Calculated properties

1. CuAl2(001) surface reaction C2H5* → C2H4* + H* (θ phase, Al-terminated slab, 10.9 at./nm² of preadsorbed N), supercell area of 1.46 nm²: optB88-vdW//rev-vdW-DF2 (remark: the same calculation in rev-vdW-DF2 missed its lab check on clean surfaces' barriers; the surface itself rearranges; may include a further rebuilding of the surface) forward activation barrier from the adsorbed reactant 1.42 eV, activation energy of the reverse reaction from the separately adsorbed products 0.52 eV, coverage-induced shift of the transition-state energy from its clean-surface value, both relative to the gas phase 0.35 eV
2. underdense amorphous InGaZnO4 of density 5.53 g/cm³, Zn atom (bonded to 4 O at 1.92 to 2.07 Å), defect-free, melt-quenched sample 7: r²SCAN with semicore states (remark: such values missed their lab check; a learned potential made the glass) ⁶⁷Zn NMR quadrupolar coupling parameter C_Q 20.4 MHz